Sr2Pd4Sn3 (Cmce) | r²SCAN | R(450 nm): 43 % | R(550 nm): 55 % | R(633 nm): 63 % | R(650 nm): 64 %
monoclinic La2 Ni1 Sn3 (Cm, no. 8) | r²SCAN | real permittivity ε′ at 633 nm: -0.37 | ε2 at 633 nm: 21
tetragonal Pt2 Si2 U1 (P4/nmm, no. 129) | r²SCAN | N_6d(EF) of U in states/(eV·U atom): 0.46 | N_5f(EF) of U in states/(eV·U atom): 0.85 | N_5d(EF) of Pt in states/(eV·Pt atom): 0.23 | N_3p(EF) of Si in states/(eV·Si atom): 0.21
MgPd3B (Cc) | r²SCAN | ρλ along the worst axis: 26.0 ×10⁻¹⁶ Ω m²
Zr2Pd4Pt (C2/m) | r²SCAN | Zr-site Vzz: 2.83 ×10²¹ V/m² | (Vxx − Vyy)/Vzz at the Zr site: 0.54 | magnitude of the Zr quadrupole coupling constant: 12.0 MHz | Zr NQR frequency ν_NQR (highest line): 3.43 MHz
Mg2RhZn (Cmcm) | r²SCAN | Mg-site Vzz: 1.70 ×10²¹ V/m² | (Vxx − Vyy)/Vzz at the Mg site: 0.75 | magnitude of the Mg quadrupole coupling constant: 8.17 MHz | Mg NQR frequency ν_NQR (highest line): 2.25 MHz | Rh-site Vzz: -2.91 ×10²¹ V/m² | (Vxx − Vyy)/Vzz at the Rh site: 0.71
SbCl3F6 (Cmce) | r2SCAN+rVV10 | average net Bader charge per Sb atom: 3.40 e | average net Bader charge per Cl atom: 0.29 e | average net Bader charge per F atom: -0.71 e
rhombohedral Mn3 Sn2 (R-3m, no. 166) | r²SCAN | Fermi-level DOS including spin-orbit effects: 0.67 per eV per atom
cubic Cu3 Se4 Ti1 (P-43m, no. 215) | r²SCAN | stiffness matrix element C11: 63.4 GPa | stiffness matrix element C12: 15.8 GPa | stiffness matrix element C44: 11.0 GPa
triclinic K2CoCr4O14·2H2O (P-1, no. 2) | r2SCAN+U | stiffness matrix element C45: -5.2 GPa | stiffness matrix element C46: -2.0 GPa | stiffness matrix element C56: 0.3 GPa
tetragonal Au1 Br7 K2 (I4/mmm, no. 139) | r2SCAN+rVV10 | computed lowest direct bandgap: 1.34 eV | computed fundamental gap including spin–orbit effects: 1.21 eV
monoclinic K3 Po2 (C2/c, no. 15) | r2SCAN+rVV10 | Fermi-level DOS including spin-orbit effects: 0.13 per eV per atom